Simulation summary

Calculations on a single Bi atom adsorbed on Cu(100) with r2SCAN+rVV10 yield a minimum adatom–Cu distance at the TS of the lowest-barrier hop of 2.50 Å, a perpendicular height at the transition state for the most favourable hop, referenced to the clean surface's highest atom of 2.03 Å, a QTAIM (Bader) charge at the saddle point of the lowest-barrier hop of 0.09 e and an absolute value of the Hirshfeld-projected spin moment on the adatom, easiest-hop TS of 0.00 μB.